First-principles data

formula & case & functional & remark & (+2/+1) charge transition level above the VBM of amorphous InGaZnO$_4$ [eV] & (+1/0) charge transition level above the VBM of amorphous InGaZnO$_4$ [eV] \\
\hline
V_O with added N near the a-SiO$_2$/a-InGaZnO$_4$ interface (model 2) & 0.5 Å into the amorphous SiO2 from interface 2 & HISS & one site in one model; a metastable level in HSE06; the same calculation in HSE06 missed its lab check & 2.52 & 2.10 \\